Calculated properties

According to r²SCAN+rVV10, the reaction Si-Si + HBr → Si-Br + H-Si of one molecule with one Si-Si bond in SiOₓ glass (x = 1.75, simulated as Si40O70) (product, at a typical 2.32 Å Si–Si bond, attacked Si bonded to 3 O and 1 Si, leaving Si to 2 O and 2 Si at 106°, 106° and 117° to the bond) (remark: the glass is a bond-switching model; other bonds change too) has a Si···Si separation between the attacked centre and the departing atom of 3.08 Å, an internuclear distance r between the attacked silicon and the bromine of the attacking molecule of 2.32 Å, a Br–H distance (Br from the molecule, H the transferred atom) of 2.66 Å and a distance between the leaving Si and the transferred H of 1.52 Å.
At the LAK on r²SCAN geometries level, crystalline InGaZnO4 (R3m) at a substitutional Sb doping level of 3.1×10²¹/cm³ (Ga-site fraction 25%) (crystalline, Ga and Zn in distinct layers, ordered neutral dopants, lattice constants fixed at pristine r2SCAN values, dopant site symmetry m, SOC neglected) (remark: not checked against measurements; other states lie between the host-like edges) shows a calculated doping-induced band gap change between the host-like band edges of 0.940 eV.
According to r²SCAN-D4/SMD//B3LYP-D4, the wet-etch step in which water, helped by NH3, breaks the Si-Si bond of SiH(OH)-Si on an edge of a ten-atom silicon cluster terminated by H (cluster model of the (100) Si face) (reactants plus 3 explicit H2O, etchant conc. 1 M, direct non-adduct route) (remark: this method missed its lab check) has a ΔG of the reactant complex vs. separated reactants (25 °C) of 5.3 kJ mol⁻¹, a Gibbs free energy of TS1 (Si–O formation, Si–Si cleavage and H transfer) relative to the separated reactants at 25 °C of 36.1 kJ mol⁻¹, a Gibbs energy with respect to the infinitely separated reactants of the intermediate with the bond cleaved and a new group attached to the centre at 25 °C of 12.2 kJ mol⁻¹, a Gibbs free energy change from the isolated reactants to the second transition state (hydrogen transfer) at 25 °C of 15.0 kJ mol⁻¹ and a G(product complex) − G(separated reactants) at 25 °C of -63.1 kJ mol⁻¹.
At the CCSD(T)//PBE0-D3(BJ) level, the gas-phase reaction RuI3 → RuI2 + I (remark: not checked against measurements; the program warned about an electronic state; spin-orbit coupling is treated only roughly) shows an enthalpy of reaction at 298 K of 163.7 kJ mol⁻¹.
At the LAK on r²SCAN geometries level, SrTiO3 in the cubic Pm-3m structure with 4.17% of the O atoms replaced by F (2.1×10²¹ cm⁻³) (periodic dopants in the neutral charge state, lattice vectors of the r2SCAN-relaxed undoped host, spin-orbit effects omitted) (remark: not checked against measurements; forms that distort the whole host were lower) shows a free-electron density normalized to the dopant density (n/N_dop) of 1.
According to transition-state theory on HSE06//r²SCAN+rVV10, a lone N adatom on the dehydroxylated, siloxane-reconstructed α-quartz SiO2(0001) surface (remark: the same calculation in r2SCAN+rVV10 missed its lab check on barriers; the adatom is metastable, as it's lower once it enters or rearranges the surface; the prefactor is assumed, and may be tenfold off; only a scale, as the barrier is under 3 kT) has a single-path hopping rate in the most favorable direction at 25 °C of 6e+12 s⁻¹, a single-path hopping rate in the most favorable direction at 100 °C of 7.5e+12 s⁻¹, a single-path hopping rate in the most favorable direction at 250 °C of 1.1e+13 s⁻¹ and a single-path hopping rate in the most favorable direction at 400 °C of 1.4e+13 s⁻¹.
At the ωB97M-V/SMD//B3LYP-D4 level, the cleavage of the Ge–Ge bond in the Ge cluster model GeH2(GeH3)-GeH3 by aqueous HF2⁻ (reactants plus 4 explicit H2O, etchant conc. 1 M, direct non-adduct route) (remark: this method missed its lab check; the vibrations don't confirm a saddle) shows a Gibbs free energy change from the isolated reactants to the second transition state (hydrogen transfer) at 25 °C of 142.3 kJ mol⁻¹.
At the r²SCAN+rVV10 level, the etch step *Ni + *OH + HF(g) → *Ni-F + H2O(g) (HF turning OH into H2O; once the site has reacted with 1 HF) on clean NiO(100) (in-plane supercell area: 1.38 nm2) (remark: no Hubbard U) shows a change in zero-point energy on adsorption, before reaction of 0.08 eV and a zero-point energy correction to the reaction energy, from separated reactants to separated products of 0.05 eV.